{"formula": "SrGeF6", "sg": "R-3, #148", "xc": "HSE", "calculated E_g^dir [eV]": 8.73, "ρ [g/cm3]": 3.16, "ΔE vs. competing phases [meV atom⁻¹]": -137}